Simulation summary

Calculations on Be incorporated on the Si sublattice neighboring Ti incorporated on the Si sublattice in 4H-carborundum (4H phase, net charge 0, total spin 1, silicon h site and silicon k site, approximate point group Cs) with DD-PBE0 on HSE06 geometries yield a net spin on all the Be atoms of 0.11 electrons, a net spin on all the C atoms of 1.70 electrons, a net spin on all the Si atoms of 0.09 electrons and a net spin on all the Ti atoms of 0.10 electrons.